{"formula": "monoclinic GaAlB₂As₄", "sg": "Cm", "xc": "SCAN", "theoretical lowest direct bandgap [eV]": 1.003}
{"formula": "orthorhombic Cd₂PbZnSTe₃", "sg": "Amm2", "xc": "HSE", "theoretical band gap [eV]": 0.77}
{"formula": "orthorhombic Ag₂ZnSiS₂Se₂", "sg": "Fmm2", "xc": "r2SCAN-L", "average electron effective mass [m_e]": 0.17}
{"formula": "monoclinic Rb₂TlGaSe₆", "sg": "Cm", "xc": "LDA", "E_f [eV atom⁻¹]": -0.50}
{"formula": "Sr2AgSn3", "sg": "Cm", "xc": "GGA-PBEsol", "cell length a [Å]": 11.54, "lattice constant b [Å]": 5.044, "unit-cell edge length c [Å]": 7.793, "mass density [g/cm³]": 6.341, "avg. NN distance r_NN [Å]": 3.038, "conventional unit cell angle β [°]": 132.4}
{"formula": "monoclinic AgZn₂AlS₃O", "sg": "Cm", "xc": "r2SCAN+D4", "ε(0)": 8.8}
{"formula": "FeSi4", "sg": "Fmmm", "xc": "LDA", "theoretical band gap [eV]": 0.00}
{"formula": "monoclinic Ni₂Ge₃O₈", "sg": "C2/m", "xc": "PET-OMat-S (machine-learned potential)", "average volume per atom [A^3/atom]": 10.6}
{"formula": "tetragonal Zr₂PdGa", "sg": "P4/mmm", "xc": "SevenNet-l3i5 (machine-learned potential)", "remark": "doubtful: it relaxed to a cell whose proportions differ from the given one's by over 8%; without LO-TO splitting", "top zone-centre optical mode [cm^-1]": 175}
{"formula": "monoclinic SnPb₃S₃Se", "sg": "Cm", "xc": "GGA-PBEsol", "elastic Debye temperature θ_D [K]": 231.3}
{"formula": "orthorhombic lead metavanadate (PbV₂O₆)", "sg": "C222", "xc": "HSE", "highest zone-center phonon frequency of the computed cell [cm^-1]": 1015}
{"formula": "Mg2CdZnO4", "sg": "P-4m2", "xc": "GGA-PBEsol", "min. optical phonon freq. at Γ (imag. as negative) [cm^-1]": 77.05, "ε_∞ (isotropic average)": 4.205, "polarization-averaged long-wavelength refractive index": 2.051}
{"formula": "cubic TaNb₃Co₄Si₄", "sg": "P-43m", "xc": "GGA-PBEsol", "bulk modulus K [GPa]": 211}
{"formula": "rhombohedral BAl₃Sb₄", "sg": "R3m", "case": "0.5 GPa", "xc": "r²SCAN", "cell length a [Å]": 4.199, "unit-cell edge length c [Å]": 41.65, "mass density [g/cm³]": 4.533, "avg. NN distance r_NN [Å]": 2.520, "shortest Al–neighbor distance in the first coordination shell [Å]": 2.613, "distance from aluminum to the furthest atom in its first coordination sphere [Å]": 2.670}
{"formula": "orthorhombic perovskite bismuth indate", "sg": "Pna2₁", "case": "(001)-plane biaxial strain: +2.4%", "xc": "HSE", "theoretical lowest direct bandgap [eV]": 4.098}
{"formula": "cubic TiPt₂Al", "sg": "Fm-3m", "xc": "mBEEF", "density of electronic states g(E) within roughly 0.2 eV on either side of the Fermi level [states/eV per atom]": 0.708, "mean magnitude of the group velocity on the Fermi surface [10⁵ m/s]": 4.527}
{"formula": "In3GaN4", "sg": "P-4m2", "xc": "r²SCAN", "mass density [g/cm³]": 6.752, "avg. NN distance r_NN [Å]": 2.092, "cell length a [Å]": 3.434, "unit-cell edge length c [Å]": 9.805, "average nearest-neighbor distance at the 4-coordinate N site [Å]": 2.112}
{"formula": "tetragonal Al₆As₅Sb", "sg": "P-4m2", "xc": "GFN1-xTB (tight binding)", "min. optical phonon freq. at Γ (imag. as negative) [cm^-1]": -34.85}
{"formula": "monoclinic Ag₂Ga₂SeSTe₂", "sg": "C2", "case": "(001)-plane biaxial strain: -0.5%", "xc": "GGA-PBEsol", "theoretical band gap [eV]": 0.49}
{"formula": "rhombohedral Sc₂SbTe", "sg": "R-3m", "xc": "LDA", "density of electronic states g(E) within roughly 0.2 eV on either side of the Fermi level [states/eV per atom]": 0.498, "mean magnitude of the group velocity on the Fermi surface [10⁵ m/s]": 5.121}
{"formula": "cubic RhAuCu₄", "sg": "F-43m", "xc": "HISS", "density of electronic states g(E) within roughly 0.2 eV on either side of the Fermi level [states/eV per atom]": 0.256, "Voigt–Reuss–Hill shear modulus [GPa]": 59.51, "Hill Young's modulus E_H [GPa]": 158.4, "elastic stiffness c11 [GPa]": 217.9, "elastic stiffness c12 [GPa]": 124.9, "elastic stiffness c44 [GPa]": 70.18}
{"formula": "tetragonal Ta₂Nb₂Ru", "sg": "I4/mmm", "xc": "BLYP", "E_f [eV atom⁻¹]": -0.22}
{"formula": "monoclinic BiSbTe₅", "sg": "Cm", "case": "under uniaxial strain of -3% in the [010] direction, other dimensions fixed", "xc": "GW (G0W0 from PBEsol)", "theoretical band gap [eV]": 0.63}
{"formula": "tetragonal Sc₃Co₂Ga", "sg": "P4/mmm", "xc": "GGA-PBEsol", "transverse elastic wave velocity in the polycrystal [km/s]": 3.046, "elastic Debye temperature θ_D [K]": 402.9}